Computed values

Q: What does r2SCAN, quasi-harmonic to first order give for CaScPd2 in Fm-3m?
A: The α_V/3 at 300 K (r2SCAN) is 17.6 ×10⁻⁶ K⁻¹, the average linear thermal expansion coefficient from 300 to 1000 K calculated with r2SCAN is 18.1 ×10⁻⁶ K⁻¹, the r2SCAN-calculated mean Grüneisen constant at 300 K is 2.184 and the constant-volume thermal pressure coefficient at 300 K from the r2SCAN functional is 4.54 MPa/K.

Task: estimate the r2SCAN meta-GGA result for cobalt antimony sulfide in P213.
Answer: E_f -0.35 eV atom⁻¹

Task: estimate the r2SCAN meta-GGA result for LaMgCu in P-62m.
Answer: net magnetic moment μ 0.00 Bohr magnetons per atom

Task: estimate the r2SCAN meta-GGA result for V4GaGeC2 in P-6m2.
Answer: phonon-limited resistivity at 300 K along the most conductive direction (r2SCAN) 16.19 μΩ-cm